Simulation summary

1. BaNiO3 (P6_3mc, No. 186): PBEsol+DMFT largest local d moment surviving at long times in the paramagnet 0.009 μB, largest instantaneous d-shell magnetic moment 1.181 μB
2. S2SnTe2Zr (P-3m1, No. 164), neutral antisite S on the Sn sublattice (S_Sn), 24-site supercell: rev-vdW-DF2 average DOS within approximately ±0.4 eV of the Fermi level 0.440 states/eV per atom
3. Au2Mg2Y (I4/mmm, No. 139): r2SCAN average DOS within approximately ±0.2 eV of the Fermi level 0.499 states/eV per atom
4. Ge3O9PbSi (P-6c2, No. 188): MACE-MPA-0 (machine-learned potential) formation energy from the elements -1.9 eV atom⁻¹
5. AlC4TiV2 (C2/m, No. 12), (010) surface plane, slab thickness = 4.4 Å: HSE06 (remark: doubtful: the cells may differ in a second way, such as a distortion that only some of them made, so their differences needn't come from the stated change) average DOS within approximately ±0.2 eV of the Fermi level 0.111 states/eV per atom
6. HfS2Cl2, I substituting for Cl in a sheet, 1 in 12: r2SCAN substitution energy E_sub 1.2 eV
7. MnNbRuTi (F-43m, No. 216), (110) surface plane, slab thickness = 4.3 Å: PBEsol average DOS within approximately ±0.2 eV of the Fermi level 1.186 states/eV per atom, DOS spin polarization near E_F -28.25 %, largest single-site spin moment (m_max) 1.431 μB
8. O3SrTc, (110) film, around 10 Å in thickness, indices relative to the ordered structure's axes, outermost O exchanged for S: HSE06 electron affinity 3.7 eV
9. Fe3Si (P6_3/mmc, No. 194), (0001) surface plane, slab thickness = 6.1 Å: r2SCAN+SOC average DOS within approximately ±0.2 eV of the Fermi level 0.649 states/eV per atom, largest single-site spin moment (m_max) 2.518 μB, maximum absolute m_orb over all atomic sites 0.049 μB
10. YAlO3 (R-3c), neutral Al-on-Y antisite, 40-atom cell: HSE06 computed widest band gap in the vicinity of the Fermi level 6.606 eV, computed HOMO-LUMO gap 6.606 eV
11. CuMg2Sc3 (P4/mmm, No. 123): SevenNet-l3i5 (machine-learned potential) lowest ω_opt(Γ) (< 0 if imaginary) 86.92 cm^-1
12. CrPt2W5 (P-4m2, No. 115): PBEsol+DMFT computed E_g 0.0 eV
13. BaBi4CaMn4 (Pm, No. 6): r2SCAN+rVV10 (remark: not the ground state) net spin moment 1.7 μ_B/atom
14. Fe2C (Pbcm), (010) surface, 4.9 Å film: PBEsol work function 5.1 eV
15. In4N2AsSb (Pmm2), P substituting for As, 1 in 4: r2SCAN substitution energy E_sub -0.1 eV
16. S6Se4Sn3Ti2 (P3m1, No. 156), Bi atom occupying a Se lattice site (Bi_Se) (site 1 of 4), 1 out of 12: r2SCAN+SOC (remark: doubtful: it includes the strain energy of another functional's geometry) substitution energy E_sub 1.8 eV